compound; case; method; remark; Hf-O bond length (min) [Å]; maximum bond distance r_max(Hf–O) [Å]; distance from surface Hf to the bonded O atom of the adsorbate [Å]
clean (001)-oriented monoclinic HfO₂ surface; "surface Hf atom (bonded to 6 O, and to O of the adsorbate; 1.1 Å below the adsorbate-free surface's top heavy atom) beside intact adsorbed acetylacetone (enol), coverage 0.95 per nm²"; r2SCAN+rVV10; "the surface is metastable, as it has a lower form; at best metastable, as a reacted form is lower; a bond of the surface opens"; 1.99; 2.33; 2.31